Simulation summary

Compound	Space group	Case	Theory	Electron affinity (EA) [eV]
InGaAlAs3 (11-20)	P3m1	4.2 Å film	PBE	3.6
CdCl2	R-3m	sheet, 3 layers	LDA	4.8